First-principles data

According to r²SCAN-L, VMnIrPt (Pmmm) (remark: doubtful) has a formation energy from the elements of -0.48 eV per atom. At the PBEsol level, ScNbGa (P4/nmm) shows a formation energy from the elements of -0.45 eV per atom. At the r2SCAN level, vacancy-ordered double perovskite Cs2ZrBr6 (Fm-3m) shows a softest optical mode frequency at q = 0 (negative if unstable) of 30.19 cm^-1, a mean high-frequency relative permittivity of 3.219, a mean long-wavelength refractive index of 1.794 and a ne − no of 0.000. At the AM05 level, Sr2AlO4 (strontium aluminum oxide) (I4/mmm) (remark: doubtful: the average over energy may be far from the value at the Fermi level itself, and can even change the other way) shows an electronic DOS in a window of about ±0.2 eV centered on the Fermi energy of 1.047 states/eV per atom. According to HSE06, KAlS2 (potassium aluminum sulfide) (R-3m) has a θD^el of 445.1 K. At the r²SCAN+D4 level, InBSb2 (P-4m2) (-2% uniaxial strain along [100]) shows an electronic DOS in a window of about ±0.2 eV centered on the Fermi energy of 0.092 states/eV per atom, an elastic strain energy of 2.857 meV/atom and a σ_uniaxial (tensile > 0) of -1.677 GPa. At the r²SCAN+D3(BJ) level, Sb3AsS2Se4 (Cm) shows a softest optical mode frequency at q = 0 (negative if unstable) of 45.43 cm^-1. According to HSE06, BaMgBiH (P4/nmm) has a theoretical band-gap energy of 1.20 eV.